| Crystal | Space group | System | Functional | Remark | Result | expt. |
|---|---|---|---|---|---|---|
| ordered Ga2.5Al1.5N3As | Cm | - | r2SCAN | - | volumetric mass density 5.131 g/cm3; mean nearest-neighbour (NN) spacing 1.995 Å; cell length a 11.08 Å; lattice constant b 3.353 Å; c 11.77 Å; interaxial angle β in the conventional cell 100.8 deg | - |
| ErSb2O4Cl | P4/mmm | - | PBEsol | - | magnetization M 0.38 μB/atom | - |
| V3Re5 | P4/mmm | - | AM05 | doubtful: it includes the strain energy of another functional's geometry | ΔHf -0.21 eV per atom | - |
| BaClI | C2/m | - | rev-vdW-DF2 | - | harmonic mean of the directional hole effective masses 1.621 m_0 | - |
| Nb2TaSiGe5 | C2 | (001) plane strained biaxially by +1.2% | r2SCAN | - | cell length a 5.005 Å; lattice constant b 8.667 Å; c 6.706 Å; volumetric mass density 8.653 g/cm3; mean nearest-neighbour (NN) spacing 2.634 Å; minimum first-shell distance around Nb 2.641 Å | - |
| zinc-blende GaSb | F-43m | -1.6% biaxial strain in the (001) plane | HSE06 | - | calculated Eg (direct) 0.704 eV | unstrained GaSb (F-43m): band gap = 0.67 eV (298 K) |
| aluminate sodalite Sr4Al6O12S | - | - | r2SCAN | - | GH 32.91 GPa; isotropic Young's modulus in the Voigt–Reuss–Hill (VRH) scheme 88.00 GPa; elastic tensor component C11 123.4 GPa; elastic tensor component C12 73.16 GPa; elastic tensor component C44 39.42 GPa | - |
| ZnS | P63mc | at 7.5 GPa | r2SCAN | - | electron band mass 0.21 m_0 | ZnS (phase not stated) at ambient pressure: electron mass = 0.28 m_e (at Γ) |
| HfSnO4 | I-4m2 | - | DSH | - | calculated Eg (direct) 6.505 eV | - |
| MnGeS3 | Cmcm | - | PBEsol | - | mean atomic volume 17.0 Å3/atom | - |
| V3NbMn2 | P4/mmm | - | SevenNet-l3i5 (machine-learned potential) | - | bulk elastic modulus 190 GPa | - |
| Ir2Ge3 | C2/c | - | optB88-vdW | doubtful: it includes the strain energy of another functional's geometry | ΔHf -0.17 eV per atom | - |
| xenon | Fm-3m | P = 4.5 GPa | HSE06+D3 | - | calculated band gap 7.45 eV | Xe (solid) at ambient pressure: band gap = 9.3 eV (direct) |
| PuRh2 | Fd-3m | - | optB86b-vdW | - | electronic density of states near the Fermi level (within about 0.2 eV) 2.487 states/eV per atom; electron spin polarization in an energy window around EF 81.17 %; largest on-site spin moment 4.991 Bohr magnetons | - |
| Hf2ZrCo | Cmc21 | -2.4% uniaxial strain along [100], other dimensions held | r2SCAN | - | mean nearest-neighbour (NN) spacing 2.553 Å; minimum first-shell distance around Zr 2.548 Å; maximum distance from Zr to its first-shell neighbors 2.548 Å | - |
| Mg2Sc2Li | I4/mmm | on the lattice of Mg2Sc2Cu | PBEsol | - | bulk elastic modulus 55 GPa | - |
| Ca2ZnO3 | P-3m1 | - | rigid-ion Morse (force field) | - | bulk elastic modulus 131 GPa | - |
| MnFe15 | Pm-3m | - | SevenNet-l3i5 (machine-learned potential) | - | mean atomic volume 11.5 Å3/atom | - |
| ordered GaSe0.75S0.25 | P6_3mc | P = 4.5 GPa | HSE06+D3 | - | calculated band gap 1.57 eV | - |
| ordered Sr0.5Ca0.5Pt3In2 | P6/mmm | - | PET-MAD-S 1.6 (machine-learned potential) | - | minimum optical phonon frequency ω_min at the Γ point (imaginary modes negative) -66.99 1/cm | - |
| In3ScO6 | R-3 | lattice fixed to that of Y3ScO6 | r2SCAN | - | electron band mass 0.24 m_0 | - |
| HgBH5 | C2/c | - | SevenNet-l3i5 (machine-learned potential) | - | minimum optical phonon frequency ω_min at the Γ point (imaginary modes negative) -119.2 1/cm | - |
| Y2Zr2Se7 | C2/m | - | optPBE-vdW | - | harmonic mean of the directional hole effective masses 0.541 m_0 | - |
| Pd5CuSn4 | P4/mmm | - | r2SCAN | - | electronic density of states near the Fermi level (within about 0.2 eV) 0.403 states/eV per atom | - |